1. Ga dangling bond (backed by three N) with added OH near the interface of HfO2 on GaN(0001), 0.7 Å deep in GaN, interface 1, Ga-face (0001) GaN/HfO2: hybrid DFT (HSE06) (remark: one site in one model; shallow levels aren't counted; a lower structure may be missing; the passivant also bonds to other atoms; its depth differs with its charge) charge state stable throughout the band gap of GaN 0.00 e